We ran DFT-PBE on Pb2AlTaO6 (P4/mmm) (+1% biaxial strain in the (001) plane, other dimensions held) (remark: doubtful) and found that its CBM effective mass is 0.44 mₑ.
When unstrained SiC (alpha, wurtzite, P63mc) is measured, the electron mass is 0.6 m_e (300 K). We ran WC on 21R-SiC (-0.8% biaxial strain in the (10-10) plane) and found that its CBM effective mass is 0.44 mₑ.
We ran DFT (LDA) on Sn3N4 (I-43d) (remark: doubtful: the gap is so narrow that the bands may be inverted) and found that its CBM effective mass is 0.13 mₑ.
When orthorhombic Hg₄GaVO₈ (mercury gallium vanadium oxide) (F222) (+5.4% shear strain between [001] and [010]) is calculated with PBE+D3(BJ) (remark: doubtful: the differences between the cells may be largely numerical noise or rounding), the CBM effective mass is 0.43 mₑ.
When monoclinic RbAgAu₆S₄ (rubidium silver gold sulfide) (Cm) (+1% uniaxial strain along [010]) is calculated with DFT-PBE, the CBM effective mass is 0.37 mₑ.
When Li2TaSbO6 (R3) (+2.4% biaxial strain in the (11-20) plane) is calculated with DFT-PBEsol (remark: doubtful), the CBM effective mass is 0.66 mₑ.
We ran DFT (LDA) on monoclinic AlGaIn₂Sc₄N₈ (Cm) (+4.5% uniaxial strain along [010], other dimensions held) and found that its CBM effective mass is 0.43 mₑ.
When rhombohedral In₄GaAl₂P₇ (indium gallium aluminum phosphide) (R3m) is calculated with DFT (LDA), the CBM effective mass is 0.07 mₑ.
When GaLu3O6 (Cm) is calculated with DFT-PBEsol, the CBM effective mass is 0.38 mₑ.
We ran DFT-PBE on Zn2CdTe3 (Cmc21) and found that its CBM effective mass is 0.07 mₑ.
We ran DFT-PBEsol on hexagonal ScAl₂N₃ (scandium aluminum nitride) (P6₃mc) (on the lattice of GaAl2N3) and found that its CBM effective mass is 0.86 mₑ.
We ran DFT-r2SCAN on monoclinic Sc₅InN₆ (scandium indium nitride) (P2/m) (-2% uniaxial strain along [010]) and found that its CBM effective mass is 0.31 mₑ.
We ran DFT-PBEsol on orthorhombic KCO₂ (Pbam) (+1.5% shear strain between [010] and [001]) and found that its CBM effective mass is 1.43 mₑ.
When tetragonal Cs₂RbTaSe₈ (cesium rubidium tantalum selenide) (I-42m) is calculated with DFT-PBE, the CBM effective mass is 0.67 mₑ.
When tetragonal HfSnO₄ (hafnium tin oxide) (P-4m2) (at 3 GPa) is calculated with DFT-r2SCAN, the CBM effective mass is 0.32 mₑ.
We ran DFT-PBEsol on triclinic BiLi₂AsF₁₂ (P-1) and found that its CBM effective mass is 1.88 mₑ.